r2SCAN+rVV10//rev-vdW-DF2 gives CH3C* on Rh(111) (slab cell with a surface area of 1.01 nm²) (remark: the slab's lower magnetic state isn't used) an average formation energy per adsorbate at a coverage of 1.0 nm⁻², relative to gas-phase CH4 and H2 of 0.91 eV, an average formation energy per adsorbate at a coverage of 4.0 nm⁻², relative to gas-phase CH4 and H2 of 0.97 eV, an average formation energy per adsorbate at a coverage of 5.0 nm⁻², relative to gas-phase CH4 and H2 of 0.99 eV, an average formation energy per adsorbate at a coverage of 6.0 nm⁻², relative to gas-phase CH4 and H2 of 1.01 eV, an average formation energy per adsorbate at a coverage of 7.0 nm⁻², relative to gas-phase CH4 and H2 of 1.05 eV and an average formation energy per adsorbate at a coverage of 7.9 nm⁻², relative to gas-phase CH4 and H2 of 1.10 eV. optB88-vdW//rev-vdW-DF2 predicts that CHC/Al3Ta(110) adlayer system with Al termination (slab cell with a surface area of 1.4 nm²) (remark: not checked against measurements) has an average formation energy per adsorbate at a coverage of 0.7 nm⁻², relative to gas-phase CH4 and H2 of 3.22 eV. r2SCAN+rVV10//rev-vdW-DF2 gives an adlayer of ScCp on Al/Sc-terminated Al3Sc(111) (slab cell with a surface area of 1.16 nm²) (remark: not checked against measurements) an average formation energy per adsorbed species at 0.9 per square nanometre, referred to solid scandium and the gases CH4 and H2 of 4.06 eV, an average formation energy per adsorbed species at 1.7 per square nanometre, referred to solid scandium and the gases CH4 and H2 of 4.05 eV, an average formation energy per adsorbed species at 2.6 per square nanometre, referred to solid scandium and the gases CH4 and H2 of 4.07 eV, an average formation energy per adsorbed species at 3.4 per square nanometre, referred to solid scandium and the gases CH4 and H2 of 4.09 eV, an average formation energy per adsorbed species at 4.3 per square nanometre, referred to solid scandium and the gases CH4 and H2 of 4.41 eV and an average formation energy per adsorbed species at 5.2 per square nanometre, referred to solid scandium and the gases CH4 and H2 of 4.62 eV. optB88-vdW//rev-vdW-DF2 gives an adlayer of Cp on Al/Co-terminated CoAl(110) (1.6 nm² cell) (remark: not checked against measurements; lies above a mixture of thinner and denser layers in rev-vdW-DF2) an average formation energy per adsorbate at a coverage of 3.8 nm⁻², relative to gas-phase CH4 and H2 of 5.08 eV. optB88-vdW//rev-vdW-DF2 predicts that chlorine adatom layer on the aluminum-terminated RuAl(100) surface (slab cell with a surface area of 1.07 nm²) (remark: not checked against measurements; a forced packing, past saturation) has a mean formation energy per adsorbate at 14.9 per nm², against Cl2(g) of -1.21 eV. rev-vdW-DF2 gives an overlayer of F atoms on TiSi(210) (Si termination, b < c < a) (slab cell with a surface area of 0.97 nm²) (remark: not checked against measurements; the surface itself rearranges; at best metastable in rev-vdW-DF2; may be far too high, as forms that rebuild the surface were set aside) a mean formation energy per adsorbate at 18.5 per nm², against F2(g) of -3.55 eV. r2SCAN+rVV10//rev-vdW-DF2 gives (CH3)3CN adlayer on the Si-terminated MoSi2(112) surface (tetragonal phase) (slab cell with a surface area of 1.65 nm²) (remark: not checked against measurements; the surface itself rearranges; at best metastable in rev-vdW-DF2; a forced packing, past saturation) an E_f/adsorbate (mean) at 4.8 per nm², gas references CH4, NH3 and H2 of 3.46 eV. optB88-vdW//rev-vdW-DF2 predicts that an adlayer of BH on Pt(111) (1.29 nm² cell) has an average formation energy per adsorbate at a coverage of 14.8 nm⁻², relative to gas-phase BH3 and H2 of -1.55 eV. RPBE//rev-vdW-DF2 gives an adlayer of atomic Mo on Mo(321) (slab cell with a surface area of 1.11 nm²) (remark: not checked against measurements) an average formation energy per adsorbed species at 0.9 per square nanometre, referred to solid molybdenum of 0.50 eV, an average formation energy per adsorbed species at 5.4 per square nanometre, referred to solid molybdenum of -0.02 eV, an average formation energy per adsorbed species at 10.8 per square nanometre, referred to solid molybdenum of 0.00 eV and an average formation energy per adsorbed species at 16.2 per square nanometre, referred to solid molybdenum of 0.00 eV. r2SCAN+rVV10//rev-vdW-DF2 predicts that I adlayer on the Al-terminated θ-CuAl2(001) surface (slab cell with a surface area of 1.46 nm²) (remark: not checked against measurements; the surface itself rearranges) has a mean formation energy per adsorbate at 7.5 per nm², against I2(g) of -1.50 eV and a mean formation energy per adsorbate at 8.2 per nm², against I2(g) of -1.42 eV. RPBE//rev-vdW-DF2 gives BH* on Ru(10-15) (slab cell with a surface area of 1.35 nm²) (remark: the surface itself rearranges) an average formation energy per adsorbate at a coverage of 20.7 nm⁻², relative to gas-phase BH3 and H2 of -1.36 eV, an average formation energy per adsorbate at a coverage of 21.4 nm⁻², relative to gas-phase BH3 and H2 of -1.33 eV and an average formation energy per adsorbate at a coverage of 23.6 nm⁻², relative to gas-phase BH3 and H2 of -1.17 eV. optB88-vdW//rev-vdW-DF2 gives an adlayer of Cp on Sc/Si-terminated ScSi(010) (axes c < a < b) (slab cell with a surface area of 1.6 nm²) (remark: not checked against measurements; at best metastable in rev-vdW-DF2; a forced packing, past saturation; lies above a mixture of thinner and denser layers in rev-vdW-DF2) an average formation energy per adsorbate at a coverage of 6.3 nm⁻², relative to gas-phase CH4 and H2 of 5.81 eV. RPBE//rev-vdW-DF2 gives an adlayer of atomic C on Al-terminated Al3Ti(110) (1.4 nm² cell) (remark: not checked against measurements; the surface itself rearranges) an average formation energy per adsorbate at a coverage of 10.7 nm⁻², relative to gas-phase CH4 and H2 of 2.18 eV, an average formation energy per adsorbate at a coverage of 12.1 nm⁻², relative to gas-phase CH4 and H2 of 2.18 eV and an average formation energy per adsorbate at a coverage of 12.9 nm⁻², relative to gas-phase CH4 and H2 of 2.21 eV. RPBE//rev-vdW-DF2 predicts that a layer of surface-bound OH on (010)-oriented NiSi with nickel–silicon termination (unit cell with b < a < c) (slab cell with a surface area of 1.16 nm²) (remark: not checked against measurements; the surface itself rearranges; may be far too high, as forms that rebuild the surface were set aside) has an average formation energy per adsorbate at a coverage of 13.9 nm⁻², relative to gas-phase H2O and H2 of -0.37 eV. optB88-vdW//rev-vdW-DF2 gives N(CH3)2/TaSi2(10-12) adlayer system with Si termination (slab cell with a surface area of 1.53 nm²) (remark: not checked against measurements; the surface itself rearranges) an E_f/adsorbate (mean) at 4.6 per nm², gas references CH4, NH3 and H2 of 0.99 eV, an E_f/adsorbate (mean) at 5.2 per nm², gas references CH4, NH3 and H2 of 1.17 eV and an E_f/adsorbate (mean) at 5.9 per nm², gas references CH4, NH3 and H2 of 1.40 eV. r2SCAN+rVV10//rev-vdW-DF2 predicts that Ir(211) with an adlayer of C atoms (slab cell with a surface area of 1.09 nm²) (remark: the surface itself rearranges; at best metastable in rev-vdW-DF2; lies above a mixture of thinner and denser layers in rev-vdW-DF2; may be far too high, as forms that rebuild the surface were set aside) has an average formation energy per adsorbate at a coverage of 12.8 nm⁻², relative to gas-phase CH4 and H2 of 2.16 eV. RPBE//rev-vdW-DF2 predicts that phosphorus adatom layer on the silicon-terminated Mo5Si3(110) surface (slab cell with a surface area of 1.01 nm²) (remark: not checked against measurements) has an average formation energy per adsorbate at a coverage of 15.9 nm⁻², relative to gas-phase PH3 and H2 of 0.00 eV, an average formation energy per adsorbate at a coverage of 16.9 nm⁻², relative to gas-phase PH3 and H2 of 0.03 eV and an average formation energy per adsorbate at a coverage of 17.9 nm⁻², relative to gas-phase PH3 and H2 of 0.09 eV. optB88-vdW//rev-vdW-DF2 predicts that an overlayer of Br atoms on HfSi(210) (Si termination, b < c < a) (slab cell with a surface area of 1.07 nm²) (remark: not checked against measurements) has a mean formation energy per adsorbate at 0.9 per nm², against Br2(g) of -2.34 eV, a mean formation energy per adsorbate at 1.9 per nm², against Br2(g) of -2.33 eV, a mean formation energy per adsorbate at 2.8 per nm², against Br2(g) of -2.30 eV, a mean formation energy per adsorbate at 3.7 per nm², against Br2(g) of -2.28 eV, a mean formation energy per adsorbate at 5.6 per nm², against Br2(g) of -2.13 eV and a mean formation energy per adsorbate at 6.5 per nm², against Br2(g) of -2.06 eV. RPBE//rev-vdW-DF2 predicts that an adlayer of MoCp on Si-terminated Mo3Si(110) (2.03 nm² cell) (remark: not checked against measurements) has an average formation energy per adsorbed species at 0.5 per square nanometre, referred to solid molybdenum and the gases CH4 and H2 of 5.48 eV, an average formation energy per adsorbed species at 1.0 per square nanometre, referred to solid molybdenum and the gases CH4 and H2 of 5.54 eV, an average formation energy per adsorbed species at 1.5 per square nanometre, referred to solid molybdenum and the gases CH4 and H2 of 5.59 eV, an average formation energy per adsorbed species at 2.0 per square nanometre, referred to solid molybdenum and the gases CH4 and H2 of 5.60 eV, an average formation energy per adsorbed species at 3.0 per square nanometre, referred to solid molybdenum and the gases CH4 and H2 of 6.07 eV and an average formation energy per adsorbed species at 3.4 per square nanometre, referred to solid molybdenum and the gases CH4 and H2 of 6.33 eV. rev-vdW-DF2 predicts that an adlayer of atomic H on Si-terminated MnP-type RhSi(011) (axes b < a < c) (1.58 nm² cell) (remark: not checked against measurements) has a mean formation energy per adsorbate at 0.6 per nm², against H2(g) of -0.29 eV, a mean formation energy per adsorbate at 7.6 per nm², against H2(g) of -0.31 eV, a mean formation energy per adsorbate at 10.1 per nm², against H2(g) of -0.32 eV, a mean formation energy per adsorbate at 12.6 per nm², against H2(g) of -0.23 eV, a mean formation energy per adsorbate at 15.2 per nm², against H2(g) of -0.17 eV and a mean formation energy per adsorbate at 17.7 per nm², against H2(g) of -0.14 eV. optB88-vdW//rev-vdW-DF2 gives a layer of adsorbed CH3O on Si/Ti-terminated C54-phase TiSi2(131) (lattice parameters a < b < c) (slab cell with a surface area of 1.11 nm²) (remark: not checked against measurements; at best metastable in rev-vdW-DF2) an E_f/adsorbate (mean) at 11.8 per nm², gas references CH4, H2O and H2 of 0.42 eV. RPBE//rev-vdW-DF2 gives OH/HfN(100), Hf/N-terminated surface (slab cell with a surface area of 1.03 nm²) (remark: not checked against measurements; the surface itself rearranges; lies above a mixture of thinner and denser layers in rev-vdW-DF2; the program warned about an electronic state) an average formation energy per adsorbate at a coverage of 10.7 nm⁻², relative to gas-phase H2O and H2 of -1.36 eV. RPBE//rev-vdW-DF2 gives an adlayer of MeCp on Si-terminated ZrSi2(021) (axes c < a < b) (slab cell with a surface area of 1.53 nm²) (remark: not checked against measurements) an average formation energy per adsorbate at a coverage of 0.7 nm⁻², relative to gas-phase CH4 and H2 of 7.20 eV, an average formation energy per adsorbate at a coverage of 1.3 nm⁻², relative to gas-phase CH4 and H2 of 7.24 eV, an average formation energy per adsorbate at a coverage of 2.0 nm⁻², relative to gas-phase CH4 and H2 of 7.38 eV, an average formation energy per adsorbate at a coverage of 2.6 nm⁻², relative to gas-phase CH4 and H2 of 7.57 eV, an average formation energy per adsorbate at a coverage of 3.3 nm⁻², relative to gas-phase CH4 and H2 of 7.76 eV and an average formation energy per adsorbate at a coverage of 3.9 nm⁻², relative to gas-phase CH4 and H2 of 7.94 eV. RPBE//rev-vdW-DF2 predicts that an adsorbed CHC layer on N-terminated ε-phase TaN(10-11) (slab cell with a surface area of 1.12 nm²) (remark: not checked against measurements; the surface itself rearranges; at best metastable in rev-vdW-DF2; lies above a mixture of thinner and denser layers in rev-vdW-DF2) has an average formation energy per adsorbate at a coverage of 8.0 nm⁻², relative to gas-phase CH4 and H2 of 3.96 eV.